| crystal | symmetry | system | theory | result |
|---|---|---|---|---|
| LaYO3 | P3m1 | -1.2% biaxial strain in the (0001) plane | rev-vdW-DF2 | elastic strain energy 3.677 meV per atom; direction-averaged in-plane stress σ_ip (positive for tension) -3.203 GPa |
| Cd₃Pr | R-3m | +2% biaxial strain in the (0001) plane | DFT (PBE) | magnetization M 0.00 Bohr magnetons per atom |